Calculations on thortveitite-type Cd2V2O7 with DFT (r2SCAN) yield a vibrational Helmholtz energy A_vib at 50 K of 67 meV atom⁻¹, a vibrational Helmholtz energy A_vib at 100 K of 64 meV atom⁻¹, a vibrational Helmholtz energy A_vib at 200 K of 52 meV atom⁻¹, a vibrational Helmholtz energy A_vib at 298 K of 32 meV atom⁻¹, a vibrational Helmholtz energy A_vib at 600 K of -64 meV atom⁻¹ and a vibrational Helmholtz energy A_vib at 1000 K of -247 meV atom⁻¹.

With r²SCAN+rVV10, we obtain for C7H5KOS (space group C2/c, no. 15) an average on-site force constant of K of 38 N/m, an average on-site force constant of H of 227 N/m, an average on-site force constant of C of 765 N/m, an average on-site force constant of O of 418 N/m and an average on-site force constant of S of 177 N/m.

Calculations on AgTaP2O6(P2O7) (space group P212121, no. 19) with DFT (r2SCAN) yield an ε_∞ of 3.02, an ionic dielectric constant of 5.37, a refractive index of 1.74, a refractive index anisotropy (Δn) of 0.018, a reflectance R (hν < E_g) of 0.073 and an electronic dipole polarizability of 24.7 Å³ per formula unit.

With DFT (r2SCAN), we obtain for Al5O6(BO3) (space group Cmc21, no. 36) an average on-site force constant of Al of 398 N/m, an average on-site force constant of B of 661 N/m and an average on-site force constant of O of 348 N/m.

With r²SCAN with spin–orbit coupling, we obtain for TiRhAs (space group Pnma, no. 62) (remark: The undoped crystal's own electrons and holes change the coefficient by 10 μV/K or more up to 10²¹ per cm³ at 300 K, up to 10²¹ at 600 K and up to 10²¹ at 900 K, and the second set's often at heavier doping and lower temperature too. Those values hang on the overlap, and on giving electrons and holes the same relaxation time. r2SCAN can close a real gap. HSE06 gives these bands no gap) an undoped electrical conductivity over relaxation time at 300 K of 20 ×10¹⁸ per Ω m s, an undoped electrical conductivity over relaxation time at 600 K of 28 ×10¹⁸ per Ω m s and an undoped electrical conductivity over relaxation time at 900 K of 34 ×10¹⁸ per Ω m s.

With HSE06 with spin–orbit coupling, we obtain for holes in RhPS4 (space group P-1, no. 2) a Seebeck coefficient at 900 K and a carrier concentration of 1e+18 cm⁻³ of 776 μV K⁻¹, a Seebeck coefficient at 900 K and a carrier concentration of 1e+19 cm⁻³ of 577 μV K⁻¹, a Seebeck coefficient at 900 K and a carrier concentration of 1e+20 cm⁻³ of 379 μV K⁻¹ and a Seebeck coefficient at 900 K and a carrier concentration of 1e+21 cm⁻³ of 184 μV K⁻¹.

Calculations on rutile GeO2 (space group P42/mnm, no. 136) with DFT (r2SCAN) yield an average linear CTE at 1000 K of 7.6 10⁻⁶/K and an average linear CTE at 1300 K of 7.8 10⁻⁶/K.

Calculations on B1 ZrC with DFT (r2SCAN) yield an average linear CTE at 100 K of 2.2 10⁻⁶/K, an average linear CTE at 200 K of 4.6 10⁻⁶/K, an average linear CTE at 300 K of 5.8 10⁻⁶/K, an average linear CTE at 400 K of 6.5 10⁻⁶/K, an average linear CTE at 500 K of 6.8 10⁻⁶/K and an average linear CTE at 700 K of 7.1 10⁻⁶/K. In the lab, it shows a linear thermal expansion coefficient of 6.7 10⁻⁶/K (fcc).

Calculations on Ca2TiO(PO4)2 (space group Cc, no. 9) with DFT (r2SCAN) yield a C44 of 54.8 GPa, a C55 of 59.7 GPa, a C66 of 18.9 GPa, a C15 of -20.8 GPa, a C25 of 8.7 GPa and a C35 of 15.2 GPa.

Calculations on Ca3Bi2 (space group P-3m1) (at 300 K) with r²SCAN+rVV10 yield an a-axis lattice thermal conductivity of a single 100 nm grain of 1.2 W/mK, a single-grain lattice thermal conductivity κ_l (b axis, 100 nm grain) of 1.2 W/mK and a phonon thermal conductivity in the c direction inside one 100 nm grain of 1.6 W/mK.

Calculations on Nb6Ni16Ge7 (space group Fm-3m, no. 225) with DFT (r2SCAN) yield a superconducting transition temperature for μ* = 0.10 of 0.26 K and a superconducting transition temperature for μ* = 0.16 of 0.00 K.

With DFT (r2SCAN), we obtain for CuSnIrS4 (space group Imma, no. 74) a vibrational Helmholtz energy A_vib at 50 K of 42 meV atom⁻¹, a vibrational Helmholtz energy A_vib at 100 K of 40 meV atom⁻¹, a vibrational Helmholtz energy A_vib at 200 K of 25 meV atom⁻¹, a vibrational Helmholtz energy A_vib at 298 K of 1 meV atom⁻¹, a vibrational Helmholtz energy A_vib at 600 K of -113 meV atom⁻¹ and a vibrational Helmholtz energy A_vib at 1000 K of -322 meV atom⁻¹.